DFT results

compound & case & method & remark & core-level W 4f7/2 binding energy (from the Fermi level, calibrated to one measured line) [eV] & core-level W 4f7/2 binding-energy shift (relative to the substrate's own line) [eV] \\
\hline
pristine tungsten (110) substrate & surface W atom (bonded to 10 W, and to Co of the adsorbate; level with the adsorbate-free surface's top heavy atom; one of 4 alike) beside the adsorbed product of the step CoCp2 → Co(C5H5)* + C5H5*, adsorbate coverage of 0.88 per nm² & PBEsol ΔSCF on r²SCAN+rVV10 geometries & its lab check passed, but had no case like this; the product may have lower forms & 31.25 & -0.14 \\